Computed values

At the r2SCAN level, Ca3SeS2 [Immm] shows a stiffness coefficient c44 of 33.6 GPa, a stiffness coefficient c55 of 53.0 GPa and a stiffness coefficient c66 of 33.8 GPa. According to r2SCAN, LiPtF6 [R-3] has a stiffness coefficient c15 of 0.0 GPa. At the r2SCAN+rVV10 level, C19H14NP [P-1] shows a stiffness coefficient c11 of 21.7 GPa, a stiffness coefficient c12 of 6.0 GPa, a stiffness coefficient c13 of 7.8 GPa, a stiffness coefficient c22 of 19.1 GPa, a stiffness coefficient c23 of 9.7 GPa and a stiffness coefficient c33 of 14.9 GPa. According to r2SCAN, Mn3TiSe6 [R3, No. 146] has a stiffness coefficient c11 of 104 GPa, a stiffness coefficient c12 of 52.9 GPa, a stiffness coefficient c13 of 51.8 GPa, a stiffness coefficient c33 of 101 GPa, a stiffness coefficient c44 of 24.7 GPa and a stiffness coefficient c14 of -3.0 GPa.